First-principles data

crystal, system, theory, remark, final-state energy relative to the isolated neutral site and gas-phase H₂S [eV]
O vacancy near the HfO₂/SiO₂/Si₀.₇₅Ge₀.₂₅(001) interface (Si₀.₇₅Ge₀.₂₅ strained to Si), "0.3 Å into the Si0.75Ge0.25 from interface 1, the upper (001) face of Si0.75Ge0.25 against SiO2, total charge 0, reaction: Si-Si + H2S → Si-SH + H-Si", r2SCAN+rVV10, one path at one site in one model; an end point may not be fully relaxed; the path dips below its end; not checked against measurements, 0.16